| compound | space group | case | method | remark | result |
|---|---|---|---|---|---|
| BaTiS4(001) surface | C2/c | thickness t = 13.9 Å | hybrid DFT (HSE06) | - | mean distance to the nearest neighbour 2.311 Å; distance between the film's outermost nuclei 13.12 Å; shortest distance between two atoms 2.064 Å |
| CeCuOTe(100) surface | P4/nmm | thickness t = 4.0 Å | PBEsol+SOC | - | surface energy 0.64 J/m2 |
| ordered Ba0.5Sr1.5Cu | C2/m | - | DFT (r2SCAN) | - | shortest distance between two atoms 2.464 Å |
| Ba2MgAu6Si(11-20) surface | R-3m | thickness t = 10.1 Å | r²SCAN+SOC | doubtful | density of states within about 0.2 eV of the Fermi level 0.405 states/eV per atom |